Computed values

Formula  Symmetry  System  Method  Remark  Mode-averaged phonon-defect scattering rate at ν = 1 THz [ns⁻¹]  Mode-averaged phonon-defect scattering rate at ν = 1.5 THz [ns⁻¹]  Mode-averaged phonon-defect scattering rate at ν = 2 THz [ns⁻¹]  Mode-averaged phonon-defect scattering rate at ν = 3 THz [ns⁻¹]  Mode-averaged phonon-defect scattering rate at ν = 4 THz [ns⁻¹]  Mode-averaged phonon-defect scattering rate at ν = 6 THz [ns⁻¹]
diamond cubic Si  Fd-3m, #227  Al at an interstitial site (Al_i), q = +1, defect density 1×10²⁰ cm⁻³, without phonon-carrier scattering  r²SCAN + T-matrix and Boltzmann transport  this method missed its lab check on dopants that give free carriers  0.044  0.27  1.2  24  77  53